Calculated properties

We ran EAM (force field) on Zr2PdAl3 [R-3m] (+3% uniaxial strain along [1-100]) (remark: doubtful: it relaxed to a cell whose proportions differ from the given one's by over 8%) and found that its lowest zone-center optical phonon frequency (negative if imaginary) is 76.61 1/cm.

When CdRb2F2Cl2 [I4/mmm] (6 GPa) is calculated with AM05, the lowest zone-center optical phonon frequency (negative if imaginary) is 62.45 1/cm.

We ran PBEsol on TaCr2 [Fd-3m] (+1.5% biaxial strain in the (111) plane) and found that its lowest zone-center optical phonon frequency (negative if imaginary) is 147.8 1/cm.

When Zn2Ag2Y [I4/mmm] is calculated with r²SCAN, the lowest zone-center optical phonon frequency (negative if imaginary) is 94.25 1/cm.

We ran r²SCAN on MgAgCl3 [R-3] and found that its lowest zone-center optical phonon frequency (negative if imaginary) is 39.18 1/cm, its mean high-frequency relative permittivity is 3.262, its directionally averaged long-wavelength refractive index is 1.806 and its signed birefringence (nε − nω) is -0.007.

When AcF2I [P-3m1] ([1-100] axis strained uniaxially by -1.6%) is calculated with HSE06+D3(BJ), the lowest zone-center optical phonon frequency (negative if imaginary) is 35.89 1/cm.

When ZnCd3S3Se [P3m1] (at 1 GPa) is calculated with r2SCAN+D4, the lowest zone-center optical phonon frequency (negative if imaginary) is 30.29 1/cm.

When Nb5Au [P4/mmm] is calculated with HSE06, the lowest zone-center optical phonon frequency (negative if imaginary) is 54.69 1/cm.

We ran HSE06 on SrCaMgGa [F-43m] and found that its lowest zone-center optical phonon frequency (negative if imaginary) is 78.26 1/cm.

When MoZrSe2Te2 [P3m1] is calculated with r2SCAN+rVV10, the lowest zone-center optical phonon frequency (negative if imaginary) is 27.29 1/cm.

When Al2GaBN4 [I-42m] (-3% equibiaxial strain in (001), other strain components zero) is calculated with PBEsol, the lowest zone-center optical phonon frequency (negative if imaginary) is 263.6 1/cm, the mean high-frequency relative permittivity is 5.087, the directionally averaged long-wavelength refractive index is 2.255 and the signed birefringence (nε − nω) is -0.045.

When Nb2C (niobium hemicarbide) [P-3m1] ([0001] axis strained uniaxially by -3.6%) is calculated with PBEsol, the lowest zone-center optical phonon frequency (negative if imaginary) is 159.9 1/cm.

When In3Al2P2Sb3 [R3m] is calculated with GAM, the lowest zone-center optical phonon frequency (negative if imaginary) is 29.27 1/cm.

When SnBa2 [I4/mmm] is calculated with PBEsol, the lowest zone-center optical phonon frequency (negative if imaginary) is 62.96 1/cm.

We ran LDA on NiS2 (nickel disulphide) [P-3m1] (remark: doubtful: it relaxed to a cell whose proportions differ from the given one's by over 8%) and found that its lowest zone-center optical phonon frequency (negative if imaginary) is 212.9 1/cm.

We ran PBEsol on ordered Ca2AsCl0.5Br0.5 [P2/m] and found that its lowest zone-center optical phonon frequency (negative if imaginary) is 57.81 1/cm.